Simulation summary

## dried a-SiO<sub>2</sub> with strained, exposed Si atoms and 1.4 free OH groups per nm², N atom (in C3H8N; bonded to 2 C, and to Si of the surface) of reacted Zr(NEtMe)4 (split into C9H24N3Zr (on O and Si) and C3H8N (on Si)), surface concentration Γ = 0.69 nm⁻²
PBEsol ΔSCF on r²SCAN+rVV10 geometries results
remark: not checked against measurements; one small patch, and a learned potential made the glass; the surface is metastable, as it has a lower form; other products may be lower
shift in nitrogen 1s binding energy from that of nitrogen bonded to 2 C and Zr in gaseous tetrakis(ethylmethylamino)zirconium: 0.59 eV

## (0001)-oriented β-Si<sub>3</sub>N<sub>4</sub> with surface concentrations of 6.0 × 10¹⁴ NH<sub>2</sub>/cm² and 6.0 × 10¹⁴ NH/cm², N atom (in NH; bonded to H, and to N and Si of the surface) of reacted NH (turned into H3N2 (with NH2 from the slab, on Si)), surface concentration Γ = 0.67 nm⁻²
r²SCAN ΔSCF on r²SCAN+rVV10 geometries results
remark: not checked against measurements; other products may be lower
ΔBE(N 1s) vs. gas-phase NH<sub>3</sub> (reference N bonded to 3 H): -2.81 eV
N 1s XPS shift due to initial-state effects, relative to N with 3 bonded H neighbors in NH<sub>3</sub> vapor: -0.24 eV
final-state relaxation contribution to the N 1s chemical shift from nitrogen bonded to 3 hydrogen atoms in the free NH<sub>3</sub> molecule: -2.57 eV

## Ru(0001), with a full layer of H in fcc hollows, N atom (bonded to C and N, and to Ru of the surface) of intact adsorbed 1,2,4-triazole, coverage 0.99 per nm²
r²SCAN ΔSCF on r²SCAN+rVV10 geometries results
remark: not checked against measurements
core-level N 1s binding-energy shift (relative to N bonded to C and N in gaseous triazole, after adding the adsorbate-free surface's work function): -0.87 eV
initial-state part of the N 1s shift (relative to N bonded to C and N in gaseous triazole, after adding the adsorbate-free surface's work function): 1.85 eV
final-state (screening) part of the N 1s shift (relative to N bonded to C and N in gaseous triazole, after adding the adsorbate-free surface's work function): -2.72 eV

## surface-hydroxylated m-HfO<sub>2</sub>(-111) (2.3 OH_t and 2.3 OH_br per nm²), N atom (bonded to H, C and Si, and to Hf of the surface; one of 2 alike) of intact adsorbed SiH2(NHtBu)2, surface concentration Γ = 0.76 nm⁻²
r²SCAN ΔSCF on r²SCAN+rVV10 geometries results
remark: not checked against measurements
core-level N 1s binding-energy shift (relative to N bonded to H, C and Si in gaseous SiH2(NHtBu)2): -0.87 eV
initial-state part of the N 1s shift (relative to N bonded to H, C and Si in gaseous SiH2(NHtBu)2): 0.62 eV
final-state (screening) part of the N 1s shift (relative to N bonded to H, C and Si in gaseous SiH2(NHtBu)2): -1.49 eV

## wurtzite GaN, complex of the N vacancy and Mg substituting for Ga, charge 0, atom: N with 3 Ga at 1.91 to 1.93 Å and 1 Mg at 2.00 Å, 2.0 Å from the defect
PBEsol ΔSCF on r²SCAN geometries results
remark: such values missed their lab check
N 1s core-level binding energy shift from the defect-free crystal: -0.59 eV